DFT results

HISS predicts that thortveitite-type Co₂As₂O₇ has a largest on-site spin moment of 2.752 μB. vdW-DF-cx predicts that neutral antisite In on the P sublattice (In_P) (site 1 of 4) in ordered In₀.₂₅Al₀.₇₅P in R3m, rhombohedral (supercell of 32 atoms) has a largest on-site spin moment of 0.000 μB. vdW-DF2 predicts that the (0 1 0) facet of BaAgCrTe₃ in P2₁/m, monoclinic (t_film = 8.5 Å) has a largest on-site spin moment of 2.971 μB. BLYP+U predicts that HgFeC4N4S4 in I-4 has a largest on-site spin moment of 3.675 μB. HSE gives the (010) surface of Sr2FeNbO6 in P21/c (5.6 Å film) (remark: not the ground state) a largest on-site spin moment of 3.904 μB. WC gives NiB4O7 in Cmcm a largest on-site spin moment of 1.627 μB. r²SCAN predicts that LaMnSbO₆ in P312, trigonal has a largest on-site spin moment of 2.814 μB. GGA-PBEsol predicts that the (11-20) facet of CsFeGaF₆ in P312, trigonal (t_film = 5.4 Å) (remark: doubtful: the result may have an error that comes from the set-up or the analysis) has a largest on-site spin moment of 3.292 μB. HISS gives the (0 1 0) facet of Cs₂K₂OsO₄ in C2/m, monoclinic (t_film = 9.6 Å) a largest on-site spin moment of 1.049 μB. r²SCAN gives the (11-20) facet of LaCoPoO₆ in P312, trigonal (t_film = 10.4 Å) a largest on-site spin moment of 1.246 μB. r²SCAN gives RaMn₂O₃ in C2/m, monoclinic a largest on-site spin moment of 4.133 μB. mTASK gives neutral antisite Ga on the As sublattice (Ga_As) (site 2 of 4) in InGa₅P₂As₄ in Cm, monoclinic (supercell of 36 atoms) a largest on-site spin moment of 0.003 μB. HISS predicts that DyNbO₄ in C2/c, monoclinic has a largest on-site spin moment of 4.936 μB. v2-sregTM predicts that half-Heusler TbPtSb has a largest on-site spin moment of 5.843 μB. mBEEF predicts that Ir at the Se position (Ir_Se) in β-InSe (1 in every 16 substituted) has a largest on-site spin moment of 0.294 μB. HSE gives the (001) surface of Fe2Pd5 in C2/c (10.5 Å film) (remark: doubtful: the result may have an error that comes from the set-up or the analysis) a largest on-site spin moment of 3.712 μB.